According to PBEsol, La$_{2}$Pt$_{2}$Pd$_{4}$B (space group #139) has an energy of formation of -0.82 eV per atom.

According to HSE06, a neutral vacant C site (site 2 of 3) in SnSi$_{5}$C$_{6}$ (space group #115) (relative to the pure elements, supercell of 48 atoms) (remark: doubtful: it includes the strain energy of another functional's geometry) has a defect formation energy of 4.73 eV.

At the HISS level, the (010) face of Ta$_{5}$Mo (space group #65) (slab thickness = 6.9 Å) (remark: doubtful: it includes the strain energy of another functional's geometry) shows a surface energy of 2.97 J/m².

At the r2SCAN level, ScTi3Co6Ni2 (space group R3m) (remark: doubtful) shows a volume of 12.8 Å³ per atom.

At the r²SCAN+rVV10 level, the (11$\bar{2}$0) face of TaFeB$_{4}$ (space group #191) (slab thickness = 4.6 Å) (remark: doubtful: it includes the strain energy of another functional's geometry) shows a surface energy of 2.79 J/m².

At the SevenNet-l3i5 (machine-learned potential) level, MgNiPd3Ag4 (space group Imm2) shows a bulk modulus of 113 GPa.

According to HSE06, Sr$_{4}$NiS$_{6}$ (space group #167) has a hole mass (harmonic mean over directions) of 0.664 m_e.

At the PET-OMAD-S (machine-learned potential) level, the (110) face of zincblende aluminum arsenide (space group #216) (slab thickness = 4.0 Å) shows a surface energy of 0.68 J/m².

At the PET-MAD-S 1.6 (machine-learned potential) level, Ag3Cu2 (space group P4mm) shows an energy of formation of 0.06 eV per atom.

According to HISS+SOC, Si incorporated on the O sublattice (next to 1 Al and 2 W) in WAlO$_{4}$ (space group #65) (6.25% Si substitution) (remark: doubtful: the average over energy may be far from the value at the Fermi level itself, and can even change the other way) has a density of states within about 0.4 eV of the Fermi level of 0.000 states/eV per atom.

At the N12 level, a neutral Hg vacancy (site 1 of 5) in MgHg5SeTe5 (space group P1) (36-atom cell, from the pure elements) (remark: doubtful: it includes the strain energy of another functional's geometry) shows a defect formation energy of 1.74 eV.

According to LDA, an ultrathin sheet of Ga$_{2}$TeSe (space group #62) (1-layer slab) has an electron affinity of 3.99 eV.

According to LDA, the (010) face of WMoGe$_{4}$ (space group #65) (slab thickness = 12.3 Å) has a work function of 4.64 eV.

According to M06-2X, Se substituting for O (4-fold site) in perovskite YGaO3 (space group Pnma) (1 in 24) has a calculated widest gap near the Fermi level of 7.928 eV and a calculated gap between filled and empty levels of 7.928 eV.

At the r2SCAN level, Cu$_{4}$In$_{4}$Te$_{3}$SeS$_{4}$ (space group #1) shows a shear modulus (Hill average) of 23.16 GPa, a Young's modulus (Hill average) of 61.45 GPa, a highest zone-centre vibration of the computed cell of 327.0 cm⁻¹, an energy of mixing from CuInSeS and CuInTeS in the P1 structure of 4.411 meV/atom, a Poisson's ratio (Hill average) of 0.327 and a longitudinal speed of sound in a polycrystal of 4.063 km/s.

At the PBEsol+DMFT level, the (110) face of CoV (space group #221) (slab thickness = 10.1 Å) shows a largest lasting moment of a d shell in the paramagnet of 0.920 μB, a largest instantaneous moment of a d shell of 2.202 μB and a mass enhancement of the quasiparticles of 2.135.

According to HSE06, Se incorporated on the O sublattice in cubic BaFeO$_{3}$ (space group #221) (8.33% Se substitution) has a density of states within about 0.4 eV of the Fermi level of 0.114 states/eV per atom, a spin polarisation near the Fermi level of -30.22 %, a net spin moment of the cell of 17 μB and a largest spin moment on one atom of 3.769 μB.

At the LDA level, the (10$\bar{1}$0) face of Mg$_{3}$CuAl$_{3}$Ge$_{2}$ (space group #189) (slab thickness = 17.4 Å) shows a work function of 4.09 eV.

At the AM05 level, a (110) film of MnFe2Ge (about 8 Å thick, with Co for the outermost Fe) shows a work function of 4.45 eV.

At the r2SCAN level, the (110) face of Mg$_{4}$TiPt$_{5}$ (space group #123) (slab thickness = 4.1 Å) shows a density of states within about 0.2 eV of the Fermi level of 0.497 states/eV per atom.

At the SG4 level, Ta$_{2}$Nb$_{5}$N$_{7}$ (space group #187) shows an energy of formation of -1.30 eV per atom.

At the HISS level, a neutral vacant Sn site (site 6 of 6) in CdSn$_{6}$ZnO$_{8}$ (space group #6) (supercell size: 32 atoms) shows a density of states within about 0.4 eV of the Fermi level of 0.099 states/eV per atom.

According to r²SCAN+D3(BJ), the (001) surface of MgB2C2 (space group Pnnm) (6.9 Å film) has a calculated smallest direct gap of 1.660 eV.

According to r2SCAN, a neutral Ca antisite on the Sr site in Sr$_{2}$CaGa$_{2}$Ge$_{2}$ (space group #71) (relative to the pure elements, supercell of 35 atoms) has a defect formation energy of -0.02 eV.